With r²SCAN, we obtain for rutile GeO2 (P42/mnm) with F at 1.04% of the O positions and a dopant density of 7.5 × 10²⁰ /cm³ (periodic array of neutral dopants, at the undoped r2SCAN lattice) (remark: the same calculation in HSE06 missed its lab check) a change from spin-orbit coupling in the optical effective mass (undoped host with as many electrons in rigid bands) of 0.0 %. With PBEsol on r2SCAN geometries, we obtain for substitutional aluminum on an tantalum site in a-Ta50C25N25 (mean over sites) (remark: not checked against measurements; a learned potential made the glass; some hops end in hardly any well; only 1 site gave a value; sites were chosen for an easy hop of the host's atom) an activation energy of the vacancy hop relative to Ta's own (barrier difference less binding) of -1.88 eV. Calculations on a Cl atom (in BCl2; bonded to B) of reacted BCl3 (split into BCl2 (on C and Si) and Cl (on Si)) on bare 4H-SiC(11-20) (coverage 0.93 per nm²) with HSE06 ΔSCF on r2SCAN+rVV10 geometries (remark: its lab check passed, but had no case like this; other products may be lower; less sure, as electrons probably drifted into a level that the hole pulls down) yield a core-level Cl 2p3/2 binding energy (from the vacuum level of the adsorbate-free surface, calibrated to one measured line) of 205.68 eV. With r2SCAN+rVV10//rev-vdW-DF2, we obtain for atomic H adsorbate on Al-terminated Al3Ta(110) with a preadsorbed H density of 17.2 per nm² (1.4 nm² cell) (remark: the same calculation in rev-vdW-DF2 missed its lab check on clean surfaces; the surface itself rearranges; the search may have missed a lower arrangement of the layer; may include a further rebuilding of the surface) a formation energy (against H2(g)) of -0.16 eV and a change in adsorption energy from the clean surface (positive if weaker) of -0.21 eV. With HSE06 on r2SCAN+rVV10 geometries, we obtain for Zn0.67Mg0.33O in the wurtzite structure with 4.17% of its O atoms removed without charge compensation (stress-free, one quasi-random Zn32Mg16O46 cell) (remark: this method missed its lab check) a calculated band gap (counting any defect levels) of 3.21 eV. With ωB97X-D3(BJ), we obtain for the product complex of the gas-phase protolysis Rh(CH2CHCHCH2)Cp + CH3CH2OH → Rh(CH2CHCHCH2)(CH3CH2O) + CpH (singlet) a Rh-C distance (bond that the reaction breaks) of 2.26 Å, a Rh-C Mayer bond order (bond that the reaction breaks) of 0.95, a H-O distance (bond that the reaction breaks) of 4.82 Å, a H-O Mayer bond order (bond that the reaction breaks) of 0.00, a Rh-O distance (bond that the reaction forms) of 1.94 Å and a Rh-O Mayer bond order (bond that the reaction forms) of 0.65. With ωB97X-D3(BJ), we obtain for the product complex of the gas-phase ligand exchange SiH2ClCH3 + Al(CH3)3 → SiH2(CH3)2 + Al(CH3)2Cl (singlet) a Al-Cl distance (bond that the reaction forms) of 2.14 Å and a Al-Cl Mayer bond order (bond that the reaction forms) of 1.03. Calculations on an H atom (neighbours Zn at 1.72 Å (which has 4 O), Zn at 1.87 Å (3 O); nearest O at 2.65 and 2.66 Å) at an O vacancy with one H 2.9 Å away (charge -1; as H on metal; the missing O was bonded to 4 Zn; the metals nearest to the vacant site are Zn at 1.5 Å, Zn at 1.6 Å, Zn at 1.8 Å, Zn at 2.3 Å and Zn at 3.2 Å) in amorphous In-Zn mixed oxide with a molar In-to-Zn ratio of 1:2 with HSE06 on r2SCAN geometries (remark: such values missed their lab check, which had only other elements; a learned potential made the glass; it may ionize in a larger cell; metals trap two of the electrons, and in HSE06 such forms are almost never as stable as charge +1) yield a quadrupole coupling C_Q of ²H of 0.045 MHz and a field-gradient asymmetry η of 0.36. With rev-vdW-DF2, we obtain for Pt(MeCp)Me3 adsorbed on bare Cu(100) (coverage 0.99 per nm², intact) (remark: the same calculation in r2SCAN+rVV10 missed its lab check; partly dissociated, with a bond stretched by over 18%) an adsorption energy (negative if bound) of -1.04 eV. Calculations on the band of the Ge-O stretch of OH bonded to Ge (4 modes per cell) at the reacting site before the step O-H* + HfCl4 → O-HfCl3* + HCl on Ge(100)-(2×1), with one OH and one H on each dimer, and every OH on the same side of the row (1.3 nm² cell) with GGA-PBEsol (remark: not checked against measurements) yield an infrared intensity (per cell, field normal to the surface) of 93 km/mol. Calculations on the etch reaction ZnF2(s) + iPrOH(g) → ZnF(OiPr)(g) + HF(g) of bulk ZnF2 (P42/mnm) with r2SCAN+rVV10 yield an overall reaction energy per atom removed of 3.11 eV. Calculations on the band of the bend of CH bonded to two C and Pt (mixed with the C-C stretch of CH bonded to two C and Pt; the 4th highest in wavenumber of 6 such; one mode per cell) at the reacting site after the step Pt(MeCp)Me3 → C9H15Pt* + H* (Pt(MeCp)Me3 dissociates at a C-H bond of the ring's methyl) on Ir(111) + 1/4 ML O (fcc hollows, 2×2) (1.0 nm² cell) with rev-vdW-DF2 (remark: not checked against measurements; the product may have lower forms) yield an infrared intensity (per cell, field normal to the surface) of 0.0 km/mol. With r2SCAN-D4//ωB97X-D3(BJ), we obtain for the gas-phase ion-pair formation e⁻ + Zr(OMe)4(PH3) → Zr(OMe)4⁻ + PH3⁺ + e⁻ (remark: not checked against measurements) a thermochemical threshold energy at 0 K of 10.14 eV. With HSE, we obtain for interstitial H near the interface of HfO2/SiO2 on Si(001) (1.3 Å into the amorphous HfO2 from interface 3, the second interface of SiO2 with HfO2, bonded to 1 O at charge +1, bonded to 2 Hf at charge -1, Fermi level at the VBM of Si, against H2 molecules) (remark: one site in one model; not checked against measurements) a formation energy (charge +1) of -0.30 eV. Calculations on a single C atom inserted into amorphous Ti35Si22N43 (in one cell, at the most stable site, with nearby atoms Ti 2.04, Ti 2.11, Ti 2.11, Ti 2.12, Ti 2.15, Ti 2.18 Å away, without zero-point energy) with RPBE on rescaled r2SCAN geometries (remark: not checked against measurements; a site's energy may be too low, if the glass itself settled; a most stable site has a host atom moved to another place, and a lower one may have been missed; a learned potential made the glass) yield a solution energy at the most stable site (per atom, from diamond) of -0.72 eV. With GGA-PBEsol, we obtain for the band of the symmetric Ru-Si stretch of Si bonded to three Ru (one mode per cell) at the reacting site after the step SiH2* → SiH* + H* (earlier: SiH4 dissociates at its bond to H, then the fragment gives H to the face) on bare (0001)-oriented Ru (1.0 nm² cell) (remark: one H had left the Si atom beforehand, which the equation doesn't show; the product may have lower forms) a mean length of the stretching bonds of 2.339 Å. Calculations on C2H5 adsorbed on Mo(110) precovered with 10.7 O per nm² (1.12 nm² cell) with rev-vdW-DF2 (remark: the layer has a lower arrangement that the search missed) yield a net Bader charge on the adsorbate of -0.30 e, a work function change on adsorption of -0.39 eV and a highest harmonic wavenumber of the adsorbate of 2997 cm-1. Calculations on Ag migration by the vacancy mechanism in HfB2 (P6/mmm) (on Hf's site, paired with a vacancy of Hf) with r²SCAN (remark: not checked against measurements; may not be converged with the cell's size) yield a solute-vacancy binding energy (positive if they attract) of -0.06 eV. Calculations on an orthorhombic (Pca2_1) ZrO2(001) ferroelectric capacitor with Ti-terminated TiN(111) electrodes at zero bias (8 cation planes thick, rock-salt TiN strained to fit the film, abrupt single-domain model, polarization counted from cubic fluorite, with 1/2 O added for each outermost cation at its top interface, polarized away from the top interface, planes counted from the interface that the polarization points away from) with r2SCAN+rVV10 (remark: not checked against measurements) yield an out-of-plane polar cation-anion offset in cation plane 7 of 0.24 Å. With r2SCAN with HSE06 band edges + a polaron self-interaction correction, we obtain for substitutional C on the Si site (C_Si) in α-Si3N4 (on the 6c site with 4 N neighbours at a mean 1.74 Å) (remark: the host's gap may be too narrow) a transition level above valence band (+1/0) of 0.75 eV and a transition level below conduction band (+1/0) of 5.39 eV. Calculations on F-43m InSb containing 4.5×10²⁰ cm⁻³ of Si_Sb defects (3.12% of Sb sites) (periodic array of neutral dopants, at the undoped r2SCAN+rVV10 lattice, no spin-orbit coupling) with HSE06 on r2SCAN geometries (remark: this method missed its lab check) yield a rise of the absorption edge of 0.385 eV, an optical effective mass of the holes of 0.370 m_e and a unscreened plasma energy of 1.30 eV. Calculations on Zr on W's site in W (Pm-3n) (the lowest of the inequivalent sites) with r²SCAN yield a Bader charge of Zr of 1.32 e, a magnetic moment of Zr of 0 μB, a relaxation volume of 4.5 Å³ and a shortest Zr-W distance of 2.58 Å. With HSE06 on r2SCAN geometries, we obtain for a Zn atom (bonded to 4 O; 3.49 Å from the defect) at an O vacancy (charge 0; the missing O was bonded to 2 Ga and 1 Zn; nearest metals Ga at 1.5 Å, Ga at 1.5 Å, Zn at 2.3 Å, Ga at 2.9 Å and Ga at 3.3 Å) in amorphous Ga-Zn mixed oxide with a molar Ga-to-Zn ratio of 2:1 (remark: such values missed their lab check; a learned potential made the glass) a quadrupole coupling C_Q of ⁶⁷Zn of -20.2 MHz. With HSE06 ΔSCF on r2SCAN geometries, we obtain for the H–H complex (H_i–H_i) in GaP (charge 0, atom: Ga with 4 P at 2.35 to 2.40 Å, 2.2 Å from the defect) (remark: such values missed their lab check, which had only other elements; one k-point can split like atoms by about 0.3 eV) a core-level Ga 2p binding-energy shift (relative to the perfect crystal) of 0.02 eV.